Computed values

With RS-DDH+SOC, we obtain for BaCaGeS4 in P2_1/m a computed widest gap near the Fermi level of 4.009 eV and a computed gap between filled and empty levels of 4.009 eV.
Calculations on a copper-for-palladium substitution (CuPd) in PtPd3In4 in R3 (1 in 12) with HSE06 yield a substitution energy of 1.22 eV.
Calculations on a bromine-for-selenium substitution (BrSe) in a sheet of SnZnSSe (11.1% Br) with LDA (remark: doubtful) yield a net spin moment of the cell of 0.500 μB and a largest spin moment on one atom of 0.077 μB.
Calculations on the (001) surface of RbBS3 in P21/c (8.4 Å film) with WC yield an electron affinity of 2.18 eV.